Si self-diffusion along the Σ3 (112)[1-10] symmetric tilt grain boundary in diamond-cubic Si, in the 0 charge state / PBEsol (remark: not checked against measurements; a filled level lies in the conduction band, so the defect's own charge may not be the cell's; not relaxed in its magnetic state) / change in diffusion activation energy from bulk to boundary (direction of lowest activation energy): -1.20 eV
W self-diffusion along the coincidence interface of W(001) with TiN(001), matched at 8:9 surface cells, rotated by 45°, TiN strained by -0.2% and -0.2% / RPBE (remark: the same calculation in r2SCAN missed its lab check; an idealized interface; may depend on the cell's width) / change in diffusion activation energy from bulk to boundary (direction of lowest activation energy): -1.84 eV